## Cd2P2O7 [P-1]
r2SCAN+rVV10 results
energy of formation: -2.2 eV per atom

## lithium titanium oxide (Li2Ti12O25) [P1]
HSE06 results
energy of formation: -3.1 eV per atom

## CdZnSeS [R3m]
HSE06 results
energy of formation: -0.8 eV per atom

## Tl2WO4 [C2]
r2SCAN+rVV10 results
energy of formation: -1.8 eV per atom
experiment: Tl2WO4 (phase not stated): formation enthalpy = -1159 kJ/mol (298 K)

## tungsten boride (W3B) [Cmcm]
r2SCAN results
energy of formation: -0.1 eV per atom

## cadmium manganese oxide (Cd2Mn3O8) [C2/m]
r2SCAN+U results
energy of formation: -1.8 eV per atom

## Sc3MgCu4 intermetallic [R-3m]
r2SCAN results
energy of formation: -0.2 eV per atom

## CaHgO2 [R-3m]
r2SCAN results
energy of formation: -1.9 eV per atom